Formula  Symmetry  Case  Theory  Remark  Result  experiment
HfRe2S3Se2Te  Cm  -0.8% biaxial strain in the (001) plane  r²SCAN+rVV10  -  calculated direct gap Eg,dir 0.985 eV  -
UBC  Cmcm  -  DFT (r2SCAN)  -  electronic DOS in a window of about ±0.2 eV centered on the Fermi energy 1.109 states/eV per atom  -
CuFeS2  P-4m2  on the lattice of CuAlS2  hybrid DFT (HSE06)  -  magnetic moment 1.25 Bohr magnetons per atom  -
rhombohedral lithium indate  R-3m  -  DFT (PBEsol)  doubtful  mh* (harmonic average over directions) 1.774 m_e  -
orthorhombic Mn₅Ga  Cmmm  +1% biaxial strain in the (001) plane, other dimensions held  DFT (PBEsol)  -  magnetic moment 0.58 Bohr magnetons per atom  -
CrCo2PdN  P4/mmm  -  PET-OMat-S (machine-learned potential)  -  lowest optical phonon frequency at Γ (imaginary shown as negative) 102.9 1/cm  -
Nb2W5  R-3m  -  DFT (r2SCAN)  -  formation enthalpy -0.06 eV atom⁻¹  -
triclinic C₈H₂₂N₂O₂₀  P-1  -  HSE06+D3(BJ)  doubtful  CBM effective mass 5.87 m_e  -
tetragonal Pb₄MgSe₂Te₃  I4mm  -  hybrid DFT (HSE06)  -  ρ 7.431 g/cc; nearest-neighbor distance averaged over all atoms 2.992 Å; cell parameter a 4.457 Å; length of lattice vector c 31.36 Å; mean distance between the magnesium site and the 6 closest atoms 3.064 Å  -
Sr2IrPt3In4  P-4m2  at 1.5 GPa  DFT (r2SCAN)  -  ρ 10.37 g/cc; nearest-neighbor distance averaged over all atoms 2.815 Å; ΔV/V -1.599 %  -
CrPd2Ag  P4/mmm  -  rVV10  without LO-TO splitting  ω_max(Γ) 209 1/cm  -
orthorhombic Be₂Ag₄SiGeS₈  Amm2  -  DFT (r2SCAN)  -  CBM effective mass 0.31 m_e  -
hexagonal molybdenum(IV) selenide  P-6m2  -  rev-vdW-DF2  -  mh* (harmonic average over directions) 1.335 m_e; median photon energy hν for optical transitions 3.555 eV  MoSe2 (phase not stated): hole mass = 0.75 m_e (monolayer, spin-resolved, heavier of two spin-split valence bands)
LaFe2C2  I4/mmm  -  DFT (r2SCAN)  -  elastic stiffness constant C33 236.5 GPa; elastic stiffness constant C44 58.10 GPa; Poisson's ratio (Voigt–Reuss–Hill average) 0.281; longitudinal wave velocity of the polycrystalline aggregate 6.104 km s⁻¹; transverse sound velocity vt of the polycrystalline aggregate 3.368 km s⁻¹; Debye temperature (elastic) 483.9 K  -
NbIrPb  F-43m  -  DFT (r2SCAN)  -  B0 172 GPa  -
cubic WNiCoCu  F-43m  on the lattice of WRhCoCu  DFT (r2SCAN)  -  average electron speed at the Fermi level 3.056 10⁵ m/s; spin polarization around the Fermi energy 24.12 %  -
tetragonal Cs₂WF₅  P4/mmm  -  DFT (r2SCAN)  doubtful: a missing or small moment may come from starting with too little spin, or none  formation enthalpy -2.48 eV atom⁻¹  -
rhombohedral K₂BaSnI₆  R3  at 1 GPa  hybrid DFT (HSE06)  doubtful  mh* (harmonic average over directions) 1.591 m_e  -
triclinic C₈H₆N₂O₂S₄  P-1  at 3 GPa  HSE06+D3  -  calculated direct gap Eg,dir 1.638 eV; mh* (harmonic average over directions) 0.566 m_e  -
orthorhombic La₂WO₆  Pmn2₁  -0.75% biaxial strain in the (001) plane  r²SCAN+rVV10  -  calculated direct gap Eg,dir 3.211 eV  -
monoclinic Sr₃Mg₂P₄  C2/m  -1% biaxial strain in the (100) plane  DFT (r2SCAN)  -  cell parameter a 16.06 Å; b lattice parameter 4.293 Å; length of lattice vector c 6.779 Å; ρ 3.327 g/cc; nearest-neighbor distance averaged over all atoms 2.654 Å; distance from strontium to the closest atom in its first coordination shell 3.058 Å  -
rhombohedral AlCuF₆  R-3  -  WC  -  magnetic moment 0.25 Bohr magnetons per atom  -
hexagonal ZrNi₇  P-6m2  on the lattice of NbNi7  GAM  -  electronic DOS in a window of about ±0.2 eV centered on the Fermi energy 1.403 states/eV per atom; spin polarization around the Fermi energy -67.01 %; maximum site-projected spin moment 0.609 Bohr magnetons  -
orthorhombic VNiSi  Pnma  +1.5% shear strain between [001] and [100]  TASK  -  electronic DOS in a window of about ±0.4 eV centered on the Fermi energy 0.699 states/eV per atom  -